[DFT-PBE] FeCoPdMn in Pmmm: mean density of states in a window of roughly ±0.2 eV centred on E_F = 0.869 states/eV per atom, average Fermi velocity = 3.147 10⁵ m/s, electron spin polarization in an energy window around E_F = -53.97 %, largest atomic spin magnetic moment = 3.378 μ_B